Task: estimate the LDA result for Si<sub>4</sub>GeC<sub>3</sub> in P-43m, cubic.
Answer: volume per atom 12.4 A^3/atom

Q: What does HSE06 give for Pt4Au in I4/m (remark: doubtful: it relaxed to a cell whose proportions differ from the given one's by over 8%)?
A: The lowest ω<sub>opt</sub>(Γ) (< 0 if imaginary) is 84.70 cm^-1.

Task: estimate the PET-OMat-S (machine-learned potential) result for Au<sub>3</sub>Zn<sub>2</sub>Al in Cmmm, orthorhombic.
Answer: volume per atom 16.3 A^3/atom

Task: estimate the SevenNet-0 (machine-learned potential) result for ordered BaPdSi<sub>0.5</sub>Ge<sub>2.5</sub> in Amm2, orthorhombic (applied [010]–[100] shear of +3.6%).
Answer: lowest ω<sub>opt</sub>(Γ) (< 0 if imaginary) 42.20 cm^-1

Task: estimate the PET-MAD-S 1.6+D3(BJ) (machine-learned potential) result for ordered Mg<sub>0.5</sub>Zn<sub>0.5</sub>SiP<sub>2</sub> in I-4, tetragonal.
Answer: directionally averaged lattice thermal conductivity κ<sub>L</sub> at 300 K 19.75 W/(m·K), lattice thermal conductivity κ<sub>⊥</sub> (normal to c) at 300 K 19.95 W/(m·K), c-axis κ<sub>lat</sub> at 300 K 19.36 W/(m·K) and average κ<sub>L</sub> at 300 K (isotopically pure) 20.45 W/(m·K)

Q: What does r2SCAN give for ordered Mg<sub>0.4</sub>Cd<sub>0.6</sub>Te in R3m, rhombohedral?
A: The volume per atom is 34.7 A^3/atom.

Task: estimate the vdW-DF2 result for RhBr<sub>3</sub> in C2/m, monoclinic (remark: without LO-TO splitting).
Answer: highest-frequency Γ mode without LO–TO splitting 222 cm^-1

Task: estimate the rVV10 result for ordered Cd<sub>0.2</sub>Hg<sub>0.4</sub>Zn<sub>0.4</sub>Se in I-4m2, tetragonal.
Answer: volume per atom 27.7 A^3/atom

Q: What does r2SCAN give for ZrAgAl<sub>2</sub> in P4/mmm, tetragonal?
A: The density of states within about 0.2 eV of the Fermi energy is 0.358 states/eV per atom, the average electron speed at the Fermi level is 6.202 10⁵ m/s, the Drude plasma energy ħω_p averaged over directions is 4.816 eV, the ab-plane unscreened plasma frequency is 4.389 eV, the unscreened plasma frequency along c is 5.574 eV and the direction-averaged resistivity scaling figure of merit (ρ<sub>0λ</sub>) is 15.38 10⁻¹⁶ Ω m².

Task: estimate the PBEsol result for ordered Zn<sub>0.5</sub>Cd<sub>0.5</sub>S in P-4m2, tetragonal.
Answer: lattice thermal conductivity κ<sub>⊥</sub> (normal to c) at 300 K 15.47 W/(m·K), c-axis κ<sub>lat</sub> at 300 K 13.91 W/(m·K) and average κ<sub>L</sub> at 300 K (isotopically pure) 16.03 W/(m·K)

Q: What does PBEsol give for AgIn<sub>5</sub> in P-62m, hexagonal?
A: The calculated band gap is 0.00 eV.

Q: What does LDA give for ZnTe in F-43m (-0.8% uniaxial strain along [111])?
A: The strain energy per atom is 0.406 meV atom⁻¹ and the uniaxial stress (+ tensile, − compressive) is -0.578 GPa.